{"formula": "amorphous mixed oxide of indium, gallium and zinc in the atomic proportions 3:2:1", "case": "O atom (bonded to 4 In; 3.83 Å from the defect) at interstitial H (charge -1; as a hydroxyl; nearest metals Ga at 2.3 Å, In at 2.3 Å, In at 2.6 Å, In at 2.9 Å and Ga at 2.9 Å)", "xc": "HSE06 on r2SCAN geometries", "remark": "such values missed their lab check; a learned potential made the glass; it may ionize in a larger cell; metals trap two of the electrons, and in HSE06 such forms are almost never as stable as charge +1", "nuclear quadrupole coupling constant C_Q of ¹⁷O [MHz]": -2.21}
{"formula": "the reaction SiCl3I* → SiCl3* + I* on Si/Ti-terminated C54-TiSi2(131) (axes a < b < c)", "xc": "harmonic transition-state theory on rev-vdW-DF2", "remark": "this method missed its lab check on barriers; an adsorbate has partly split; it probably has a faster way to split", "decadic logarithm of the forward rate coefficient in s⁻¹ at 200 °C": 10.1, "decadic logarithm of the forward rate coefficient in s⁻¹ at 300 °C": 10.4, "decadic logarithm of the forward rate coefficient in s⁻¹ at 400 °C": 10.7}
{"formula": "reaction SiH3CH3* → SiH2CH3* + H* on Si-terminated MnP-type RhSi(011) (axes b < a < c) precovered with 4.4 PF3 per nm²", "case": "A = 1.58 nm²", "xc": "rev-vdW-DF2", "remark": "not checked against measurements", "ΔE_rxn (species adsorbed separately) [eV]": -0.45}
{"formula": "the reactant complex of the gas-phase protolysis Ta(CH3)Cl2F2 + HF → TaCl2F3 + CH4", "case": "singlet", "xc": "PW6B95-D3(BJ)//ωB97X-D3(BJ)", "remark": "not checked against measurements", "enthalpy at 298 K with respect to the infinitely separated reactants [kJ/mol]": -16.1}